Computed values

crystal & method & remark & result \\
\hline
film of V$_3$Pt on HfSiO$_4$ & r2SCAN & a learned potential made the glass; this method failed a lab check: effective work function on HfO₂ & WF_eff 4.320 eV \\
film of crystalline Ta$_3$NbC$_4$ on Al$_2$O$_3$, interfacial oxygen 7 nm⁻² & r2SCAN & a learned potential made the glass; this method failed its lab check & WF_eff 4.447 eV \\
film of crystalline PdRu on HfO$_2$, interfacial oxygen 2 nm⁻² & r2SCAN & a learned potential made the glass; this method failed its lab check & WF_eff 5.108 eV \\
film of crystalline AlRu on ZrO$_2$, interfacial oxygen 7 nm⁻² & r2SCAN & a learned potential made the glass; this method failed its lab check & WF_eff 4.276 eV \\
crystalline Pt3Ag on amorphous ZrO2 with 2 O/nm² between them & r2SCAN & a learned potential made the glass; this method failed its lab check & WF_eff 5.557 eV \\
film of Al$_3$Lu on SiO$_2$ & r2SCAN & a learned potential made the glass & WF_eff 3.738 eV; vacuum WF of the gate electrode with the dielectric removed 3.469 eV \\
film of crystalline NbZrN$_2$ on Al$_2$O$_3$, interfacial oxygen 2 nm⁻² & r2SCAN & a learned potential made the glass; this method failed its lab check & WF_eff 4.382 eV \\
film of In$_3$Co on ZrO$_2$ & r2SCAN & a learned potential made the glass; this method failed a lab check: effective work function on HfO₂ & WF_eff 3.983 eV \\
film of largely disordered LuTa on ZrO$_2$ & r2SCAN & a learned potential made the glass; this method failed its lab check & WF_eff 3.523 eV \\
film of Ru$_3$Ag on Al$_2$O$_3$ & r2SCAN & a learned potential made the glass; this method failed a lab check: effective work function on HfO₂ & WF_eff 4.243 eV \\
film of Ta$_3$Pb on Al$_2$O$_3$ & r2SCAN & a learned potential made the glass; this method failed a lab check: effective work function on HfO₂ & WF_eff 4.307 eV \\
film of crystalline V$_3$AlN$_4$ on HfO$_2$, interfacial oxygen 7 nm⁻² & r2SCAN & a learned potential made the glass; this method failed its lab check & WF_eff 4.073 eV \\
film of W$_3$Al on Al$_2$O$_3$ & r2SCAN & a learned potential made the glass; this method failed a lab check: effective work function on HfO₂ & WF_eff 3.822 eV \\
film of crystalline ZrN on ZrO$_2$, interfacial oxygen 2 nm⁻² & r2SCAN & a learned potential made the glass; this method failed its lab check & WF_eff 3.595 eV \\
film of crystalline IrV on HfSiO$_4$, interfacial oxygen 7 nm⁻² & r2SCAN & a learned potential made the glass; this method failed its lab check & WF_eff 5.645 eV \\
Fe on amorphous ZrO2 & r2SCAN & a learned potential made the glass; this method failed a lab check: effective work function on HfO₂ & WF_eff 4.284 eV \\
film of crystalline NbTaN$_2$ on Al$_2$O$_3$, interfacial oxygen 4.5 nm⁻² & r2SCAN & a learned potential made the glass; this method failed its lab check & WF_eff 5.093 eV \\
film of crystalline Lu on HfO$_2$ & r2SCAN & a learned potential made the glass; this method failed its lab check & WF_eff 3.410 eV \\
film of crystalline TaTl on ZrO$_2$ & r2SCAN & a learned potential made the glass; this method failed its lab check & WF_eff 3.831 eV \\
film of Mo$_3$Ru on HfSiO$_4$ & r2SCAN & a learned potential made the glass; this method failed a lab check: effective work function on HfO₂ & WF_eff 4.195 eV \\
film of largely disordered Mg$_3$Ta on HfO$_2$, interfacial oxygen 2 nm⁻² & r2SCAN & a learned potential made the glass; this method failed its lab check & WF_eff 3.429 eV \\
film of crystalline Pt$_3$Ag on Al$_2$O$_3$, interfacial oxygen 2 nm⁻² & r2SCAN & a learned potential made the glass; this method failed its lab check & WF_eff 5.841 eV \\
film of crystalline Nb$_3$TiN$_4$ on ZrO$_2$, interfacial oxygen 7 nm⁻² & r2SCAN & a learned potential made the glass; this method failed its lab check & WF_eff 5.110 eV \\
film of crystalline TiAlN$_2$ on HfSiO$_4$, interfacial oxygen 2 nm⁻² & r2SCAN & a learned potential made the glass; this method failed its lab check & WF_eff 4.392 eV \\
AlSi on amorphous Al2O3 & r2SCAN & a learned potential made the glass; this method failed a lab check: effective work function on HfO₂ & WF_eff 3.846 eV \\
film of Sn$_3$Ir on SiO$_2$ & r2SCAN & a learned potential made the glass & WF_eff 4.270 eV; vacuum WF of the gate electrode with the dielectric removed 4.311 eV; unrelaxed work of adhesion 0.082 J/m2 \\
film of largely disordered CuHf on Al$_2$O$_3$, interfacial oxygen 7 nm⁻² & r2SCAN & a learned potential made the glass; this method failed its lab check & WF_eff 3.605 eV \\
film of AlTa on ZrO$_2$ & r2SCAN & a learned potential made the glass; this method failed a lab check: effective work function on HfO₂ & WF_eff 3.679 eV \\
Re3Hf on amorphous ZrO2 & r2SCAN & a learned potential made the glass; this method failed a lab check: effective work function on HfO₂ & WF_eff 3.870 eV \\
crystalline Mo3Ta on amorphous HfO2 with 2 O/nm² between them & r2SCAN & a learned potential made the glass; this method failed its lab check & WF_eff 3.901 eV \\
film of crystalline TaWN$_2$ on ZrO$_2$, interfacial oxygen 2 nm⁻² & r2SCAN & a learned potential made the glass; this method failed its lab check & WF_eff 4.707 eV \\
largely disordered Tl3Zr on amorphous Al2O3 with 7 O/nm² between them & r2SCAN & a learned potential made the glass; this method failed its lab check & WF_eff 4.658 eV \\